First-principles data

FeTi4Zn [P4/mmm] by r2SCAN meta-GGA (remark: doubtful: it includes the strain energy of another functional's geometry) => energy of formation -0.15 eV per atom
BiO6ScSr2 [R-3], lutetium substitutional on strontium (Lu_Sr), 1 out of 8 by r2SCAN+SOC (remark: doubtful) => theoretical widest gap near the Fermi level 1.752 eV
IrNi(001) slab [I41/amd], thickness t = 5.6 Å by r2SCAN+rVV10 => work function 5.43 eV
La2O6U(11-20) slab [P-3m1], thickness t = 5.9 Å by BLYP => ionization potential 5.31 eV
In3N8Sc4Y [C2/m], carbon substitutional on nitrogen (C_N) (next to 2 In, 2 Sc and 2 Y), 1 out of 16 by HSE06 hybrid DFT => net spin moment of the cell 1 μB
UO3 [P212121], (100) surface, 5.2 Å film by MACE-MPA-0 (machine-learned potential) => surface energy 0.35 J/m²
As7Ga2In5 [R3m] by PET-OMat-S (machine-learned potential) => elastic constant C44 24.32 GPa, Poisson's ratio (Hill average) 0.274, Vickers hardness (empirical estimate) 4.115 GPa
CuNb2Si2(100) slab [Immm], thickness t = 7.3 Å by DFT (PBEsol) => surface energy 2.61 J/m²
hexagonal OZr [P-62m], rhenium substitutional on zirconium (Re_Zr) (3-fold site), 1 out of 18 by r2SCAN meta-GGA => density of states within about 0.4 eV of the Fermi level 0.240 states/eV per atom
Mo3W5(10-10) slab [R32], thickness t = 10.2 Å by EAM (force field) => surface energy 2.50 J/m²
Cd2HgSSe2 [P3m1] by PET-OMat-S (machine-learned potential) (remark: without LO-TO splitting) => top optical phonon 237 cm⁻¹
Br2Cl4Cs2Os [I4/mmm] by optB88-vdW => density of states within about 0.4 eV of the Fermi level 0.472 states/eV per atom, spin polarisation near the Fermi level -80.55 %, largest spin moment on one atom 1.289 μB
AlCTa3 [Cmcm] by DFT-LDA => density of states within about 0.4 eV of the Fermi level 0.389 states/eV per atom
Mg6Pd5Sn(001) slab [Immm], thickness t = 13.3 Å by HISS (remark: doubtful: it includes the strain energy of another functional's geometry) => surface energy 1.15 J/m²
Cl6MgV2 [C2/m], freestanding sheet, 1 ML by r2SCAN+D3(BJ) (remark: not the ground state) => ionization potential 5.33 eV
Ge2Sn(001) slab [Imma], hydrogen-terminated film, 9.0 Å thick by DFT (PBEsol) => electron affinity 4.03 eV
AuCrTe2(11-20) slab [R-3m], thickness t = 9.9 Å by DFT (PBEsol) => work function 4.94 eV
Pt7Sn3(100) slab [C2/m], thickness t = 15.2 Å by N12 => theoretical band gap 0.00 eV
GaMnV [I4mm], neutral vanadium-on-gallium antisite, 27-site supercell by DFT (PBEsol) => density of states within about 0.4 eV of the Fermi level 0.760 states/eV per atom
IrLaNi2 [R3m] by rev-vdW-DF2 => density of states within about 0.4 eV of the Fermi level 0.843 states/eV per atom
Br2CaH2O2Pb [Cm], chlorine substitutional on bromine (Cl_Br) (site 2 of 2), 1 out of 8 by DFT (PBEsol) => substitution energy -0.25 eV
BRh6Zn5(010) slab [Immm], thickness t = 8.9 Å by HISS => work function 4.11 eV
Ga4LaNiRu2 [R-3m] by HSE06 hybrid DFT => density of states within about 0.2 eV of the Fermi level 0.418 states/eV per atom
Mg2RhZr(100) slab [I4/mmm], thickness t = 6.4 Å by r2SCAN meta-GGA => density of states within about 0.2 eV of the Fermi level 0.898 states/eV per atom